LDA gives SnSi2O6 (C2, #5) a volume of 13.0 Å³/atom.